First-principles data

When the transition state of the gas-phase ligand exchange SiHCl3 + Al(N(CH3)2)3 → SiHCl2N(CH3)2 + Al(N(CH3)2)2Cl (on the singlet potential energy surface) is calculated with ωB97X-D3(BJ), the Al···Cl separation in the nascent bond is 2.63 Å and the Al–Cl Mayer bond order (forming bond) is 0.28.
When gaseous AlCl2(NC4H8)⁻ (doublet, anion of: dichloro(pyrrolidino)aluminium) is calculated with ωB97X-D3(BJ), the Al–Cl distance (center to ligand) is 2.212 Å, the aluminum–nitrogen distance is 1.827 Å, the Cl–Al–Cl angle is 110 deg and the bond angle ∠(Cl–Al–N) is 106 deg.
We ran ωB97X-D3(BJ) on the entrance-channel complex of the gas-phase MoO₂Cl₂ + AlH₃ → MoH(O)₂Cl + AlH₂Cl exchange reaction (in the singlet electronic state) and found that its Al–Cl distance (bond formed in the reaction) is 4.08 Å and its Al–Cl Mayer BO (bond made in the reaction) is 0.00.
When the reaction of Al(CH₃)₂Cl with Si₂H₆ to form Al(SiH₃)(CH₃)₂ and SiH₃Cl in the gas phase is calculated with ωB97X-D3(BJ), the reacting Al-Cl bond length in reactant 1 is 2.11 Å, the Mayer bond order of the reacting Al-Cl bond in the first reactant is 1.14, the Hirshfeld partial charge on the Al atom of the first reactant is 0.58 e, the reacting Si–Si bond distance in reactant 2 is 2.33 Å, the MBO(Si–Si) for the reacting bond in the second reactant is 0.95 and the partial atomic charge (Hirshfeld) on the reacting silicon of the second reactant is 0.2 e.